PBEsol run on RbInTe2, (101) film, about 8 Å thick, with Au for the outermost Rb finished: calculated smallest direct gap = 1.334 eV
PBEsol run on TaC, (11-20) slab, about 8 Å thick, with W for the outermost Ta finished: density of states within about 0.2 eV of the Fermi level = 0.599 states/eV per atom
HSE06@PBE run on ordered Mg0.4Zn0.6O (R3m), neutral Mg-on-Zn antisite (site 1 of 3), 30-atom cell finished: calculated widest gap near the Fermi level = 3.270 eV, calculated gap between filled and empty levels = 3.270 eV; vs expt.: Mg0.4Zn0.6O (alloy, wurtzite, P63mc): optical gap 4.35 eV (film, 298 K, approximate, excitonic absorption edge, barrier layers, optical transmittance)
PBEsol run on ZrO2, (100) film, about 9 Å thick, with Hf for the outermost Zr finished: electron affinity = 2.01 eV
PBE run on ordered NiGe0.5Si0.5(010) surface (Pmc21), 5.6 Å film finished: work function = 4.45 eV
LDA run on Al3PAsSb (P3m1), Si substituting for Al (next to 3 As and 1 Sb), 8.33% Si (remark: doubtful) finished: net spin moment of the cell = 0.439 μB, largest spin moment on one atom = 0.085 μB
PBEsol run on CdCl2, nanosheet finished: electron affinity = 3.94 eV
PBEsol run on ordered Na0.5Li0.5S(010) surface (C2/m), 9.2 Å film finished: ionization energy = 4.89 eV
HSE06 run on ordered Sc0.5Al0.5N(110) surface (P4/mmm), 10.7 Å film finished: ionization energy = 4.19 eV
PBE+D3(BJ) run on CuInS2(11-20) surface (P3m1), 7.9 Å film finished: ionization energy = 4.91 eV; vs expt.: CuInS2 (I-42d): ionisation energy 5.05 eV
LDA run on 1T-FeCl2 (P-3m1), sheet, 2 layers finished: calculated band gap = 0.00 eV
PBE+D3(BJ) run on GaAlSb2 (R3m), (11-20) surface, 4.4 Å film finished: calculated band gap = 1.17 eV